At the r2SCAN+rVV10 level, the reaction SiH4(g) + Cl* → SiH3* + HCl(g) (exchange with a surface group; the two bonds swap partners) at a surface Si atom on Cl-covered Si(111) (1.15 nm² cell) (remark: its k-points omit Γ, so the gap may be too wide) shows a slab HOMO energy vs. vacuum before reaction of -6.01 eV, a slab ε_LUMO referenced to the vacuum level (before reaction) of -4.82 eV and a highest occupied orbital energy E_HOMO of the reacted slab (vacuum level at zero, any gaseous product desorbed) of -5.85 eV.

At the r2SCAN+rVV10 level, the etch step (*Ge)GeF3 + HF(g) + H2O(g) → *GeH + GeF4(g) + H2O(g) (HF breaking the last Ge-Ge back bond, with H2O as the proton's relay; once the site has reacted with 2 HF) on H-covered Ge(111) with one adatom bound to each topmost Ge (in-plane cell area of 1.25 nm²) (remark: its k-points omit Γ, so the gap may be too wide) shows a slab HOMO energy vs. vacuum before the reaction step of -5.44 eV and a position of the slab's lowest empty level prior to reaction, with the vacuum level set to zero of -3.98 eV.

At the r2SCAN+rVV10 level, the reaction SiH2Cl* + H* → SiH2* + HCl(g) (elimination from an adsorbed fragment; the group's Cl leaves with the other site's H) at two bonded surface atoms (Si-SiH2Cl and C-H) on otherwise H-terminated 4H-SiC(11-20) (simulation cell of area 1.07 nm²) (remark: its k-points omit Γ, so the gap may be too wide; the reference surface relaxed to a lower form) shows a slab HOMO energy vs. vacuum before reaction of -5.94 eV, a slab ε_LUMO referenced to the vacuum level (before reaction) of -2.04 eV and a highest occupied orbital energy E_HOMO of the reacted slab (vacuum level at zero, any gaseous product desorbed) of -5.31 eV.

At the r2SCAN+rVV10 level, the reaction N-SiH2(NHtBu)* + N → N-SiH(NHtBu)* + NH (hydrogen abstraction by a radical; following N-H* + SiH2(NHtBu)2 → N-SiH2(NHtBu)* + tBuNH2; the grafted Si is bonded to one NH of the surface) on β-Si3N4(0001) surface with 6.0 NH2/nm² and 6.0 NH/nm² (simulation cell of area 1.50 nm²) shows a highest occupied orbital energy E_HOMO of the reacted slab (vacuum level at zero, any gaseous product desorbed) of -4.03 eV, a lowest unoccupied orbital energy of the slab on the vacuum scale after the step, once any gaseous product has left of -1.82 eV and a μ_after − μ_before for the surface in this step (per cell, outward component, without any gaseous product) of -0.03 e Å.

At the r2SCAN+rVV10 level, the etch step (*O)3Si(NH2) + H2O(g) → (*O)3Si(OH) + NH3(g) (H2O replacing NH2) on α-cristobalite SiO2(101) with 4.9 NH2 per nm² (in-plane cell area of 1.63 nm²) (remark: the surface is metastable, as it has a lower form) shows a slab HOMO energy vs. vacuum before the reaction step of -5.93 eV, a position of the slab's lowest empty level prior to reaction, with the vacuum level set to zero of -0.50 eV, a highest occupied orbital energy ε_HOMO of the slab relative to E_vac (post-step, any volatile product removed) of -5.76 eV and a bottom of the slab's unoccupied states relative to vacuum at the end of the step, with any evolved gas removed of -0.65 eV.

At the r2SCAN+rVV10 level, the reaction F* + H* → HF(g) (recombinative desorption) at facing atoms of two dimer rows (Si-F and Ge-H) on Si(001) 2x1 (rest of the surface covered with H) (simulation cell of area 2.36 nm²) (remark: a state with two lone dangling bonds may have a lower, spin-polarized form; its k-points omit Γ, so the gap may be too wide) shows a highest occupied orbital energy E_HOMO of the reacted slab (vacuum level at zero, any gaseous product desorbed) of -5.12 eV and a lowest unoccupied orbital energy of the slab on the vacuum scale after the step, once any gaseous product has left of -4.10 eV.

According to r2SCAN+rVV10, the reaction O-H* + GaCl3 → O-GaCl2* + HCl (first ligand exchange) on amorphous InGaZnO4 with a surface OH density of 6.9 nm⁻² (simulation cell of area 1.16 nm²) (remark: one patch of a glass that a learned potential made) has a slab HOMO energy vs. vacuum before reaction of -5.86 eV, a slab ε_LUMO referenced to the vacuum level (before reaction) of -3.99 eV, a highest occupied orbital energy E_HOMO of the reacted slab (vacuum level at zero, any gaseous product desorbed) of -6.77 eV and a lowest unoccupied orbital energy of the slab on the vacuum scale after the step, once any gaseous product has left of -4.94 eV.